Q: What does LAK on r2SCAN geometries give for an O atom (bonded to 2 In and 1 Zn; 3.81 Å from the defect) at interstitial H (charge -1; as a hydroxyl; nearest metals Ga at 2.4 Å, Zn at 2.6 Å, Ga at 2.6 Å, Ga at 2.6 Å and In at 2.9 Å) in amorphous In-Ga-Zn-O (In:Ga:Zn = 2:1:1) (remark: such values missed their lab check; a learned potential made the glass; the structure isn't a minimum in HSE06; metals trap two of the electrons, and in HSE06 such forms are almost never as stable as charge +1; includes a lasting rearrangement of the glass)?
A: The C_Q(¹⁷O) is 4.82 MHz.

Q: What does RPBE//rev-vdW-DF2 give for the reaction RhCp(CO)2* + O* → Rh(CO)2* + cyclo[CH(O)CHCHCHCH]* on Rh(111) (remark: only an estimate, as no saddle converged)?
A: The transition-state energy relative to the separately adsorbed reactants is 2.50 eV.

Task: estimate the PBEsol (partly with r2SCAN force constants) + T-matrix and Boltzmann transport result for W on Al's site in wurtzite AlN in P63mc (charge +3, no free-carrier scattering, 1e20 defects/cm³) (remark: the same calculation in r2SCAN missed its lab check on dopants that give free carriers; the defect's scattering is probably a little low).
Answer: ⟨τph-def⁻¹⟩ at 2 THz (IFC perturbation only) 0.64 ns⁻¹, ⟨τph-def⁻¹⟩ at 3 THz (IFC perturbation only) 3.3 ns⁻¹, ⟨τph-def⁻¹⟩ at 4 THz (IFC perturbation only) 10 ns⁻¹, ⟨τph-def⁻¹⟩ at 6 THz (IFC perturbation only) 54 ns⁻¹, ⟨τph-def⁻¹⟩ at 8 THz (IFC perturbation only) 100 ns⁻¹ and ⟨τph-def⁻¹⟩ at 12 THz (IFC perturbation only) 160 ns⁻¹

Q: What does LAK on r2SCAN geometries give for an O atom (bonded to 2 In and 2 Zn at 1.98 to 2.18 Å) in amorphous ternary oxide containing indium and zinc in a mole ratio of 5 to 1 (undefected host, quenched structure no. 1) (remark: such values missed their lab check; a learned potential made the glass; the sign means little, as η is near 1)?
A: The C_Q(¹⁷O) is 1.98 MHz.

Task: estimate the PBE0-D3(BJ)//ωB97X-D3(BJ) result for the gas-phase dissociative electron attachment e⁻ + GeMe3I → GeMe3 + I⁻ (remark: not checked against measurements).
Answer: 0 K thermochemical threshold energy 0.23 eV

Q: What does r2SCAN with HSE06 band edges give for phosphorus at an interstitial site (P_{i}) in trigonal YOF (remark: a lower state may be missing)?
A: The ZPL of the conduction-band-to-defect transition (initial charge state +2) is 3.41 eV, the reorganization energy for electron capture by the q = +2 defect is 1.11 eV, the average phonon energy for electron capture in charge state +2 is 65 meV, the lower bound on the Huang–Rhys factor S for electron capture in charge state +2 is 17.1, the classical activation energy for non-radiative electron capture by a centre of charge +2 is 1.20 eV and the emission FWHM at 300 K for electron capture in charge state +2 is 0.68 eV.

Q: What does DFT (r2SCAN) give for Pd at the Cu(111)/TaN(0001) coincidence interface with N-terminated WC-type TaN (area per solute 0.66 nm², supercell with 4:3 surface cells, rotation angle 30°, in-plane strains in TaN of -0.6% and -0.6%) (remark: not checked against measurements; an idealized interface, with no sites tried inside the TaN; the fracture surfaces are metastable)?
A: The E_seg^FS, solute from a bulk substitutional site in Cu to the Cu fracture surface (negative = binding) is -0.18 eV.

Task: estimate the r2SCAN on r2SCAN+rVV10 geometries result for an F atom (in F5Mo; bonded to Mo, and to Al of the surface; F-Mo 2.20 Å, F-surface Al 1.83 Å; one of 2 alike) of reacted MoF6 (split into F5Mo (on Al and Ru) and F (on Al and Ru)) on bare, unpassivated (110) RuAl (θ = 1.00 nm⁻²) (remark: other products may be lower).
Answer: ground-state Bader charge of F -0.82 e, Bader charge of F with the core hole (hole charge included) -0.10 e and gain in QTAIM electron population of the adsorbate due to the core hole (exaggerates the charge transfer) 0.48

Task: estimate the hybrid DFT (HSE06) result for interstitial O near the interface of amorphous HfO2 on amorphous InGaZnO4 (0.5 Å into the amorphous HfO2 from interface 1, bonded to 1 Hf + 1 O + 1 Zn at charge 0, bonded to 1 Hf + 1 In + 1 Zn at charge -2) (remark: one site in one model; its depth differs with its charge; this method missed its lab check).
Answer: a_iso (17O, atom with the most spin, q = -1) -56.9 MHz

Q: What does DFT (r2SCAN) give for substitutional antimony on the silicon site (SbSi) in β-Si3N4 (total spin moment of 1 μB in the 0 charge state and 0 μB in the -1 charge state, with a metastable structure in the -1 charge state) (remark: one charge is never the lowest (negative U); this method missed its lab check)?
A: The E(0/-) - E_VBM is 2.99 eV and the E_CBM - E(0/-) is 2.00 eV.

Q: What does DFT (LDA) give for polar orthorhombic (Pca21) Hf0.5Zr0.5O2 with Al on 6.25% of the cation sites and W on 3.12% of the cation sites (stress-free, one quasi-random Zr15Hf14Al2WO64 cell) (remark: not checked against measurements; uncertain, as one strain is very soft)?
A: The VRH bulk modulus is 214 GPa and the Hill shear modulus, GH is 107 GPa.

Q: What does rev-vdW-DF2 give for the reaction Ru(C2H5)Cp(CO)2* + O* → Ru(C2H4)Cp(CO)2* + OH* on Ru(10-15)?
A: The dTS(C-H), breaking bond is 1.44 Å, the H-O bond length in the transition state (forming bond) is 1.25 Å, the magnitude of the imaginary vibrational wavenumber at the saddle point, slab kept rigid is 1581 cm-1, the q_Bader(ads) at the TS is -1.69 e and the change in forward activation energy on including zero-point energy is -0.09 eV.

Q: What does r2SCAN+rVV10 give for a coherently strained V film on bare MgO(100) (1 ML film)?
A: The work function, φ is 3.38 eV, the d_min(first layer–O_sub) is 2.13 Å, the size of the outermost atomic layer's Hirshfeld spin moment, per atom is 2.86 Bohr magnetons and the Ed − EF of the surface layer is 0.74 eV.

Q: What does PBE0-D3(BJ) give for gaseous SnH3(NCO)?
A: The μ is 3.59 D, the energy of the highest occupied molecular orbital is -8.23 eV, the calculated E_LUMO − E_HOMO is 7.43 eV, the ZPVE is 87.8 kJ mol⁻¹, the standard molar entropy at 298 K is 330 J/(mol K) and the harmonic vibrational frequency of the most intense IR band is 2352 cm-1.

Task: estimate the DFT-PBEsol result for molybdenum at an interstitial site (Mo_{i}) in diamond cubic Si (lowest-energy structure on the migration pathway) (remark: the same calculation in r2SCAN missed its lab check).
Answer: relaxation volume ΔV_rel of the 0 charge state 1.2 Å^3

Q: What does ωB97M-V/SMD//B3LYP-D4 give for the third intermediate in the aqueous cleavage of the Si-N bond of Si(NHSiH3)F2-NHSiH3 (a cluster model of silicon nitride) by HF with H3O⁺ (3 further explicit waters, etchant at 1 mol/L, its parts already together, associative path; at this point: adduct)?
A: The Wiberg index of the scissile Si–N bond to the leaving group is 0.59, the IAO-derived charge of the silicon center is 1.99 e and the net atomic charge of the leaving N from IAO population analysis is -0.99 e.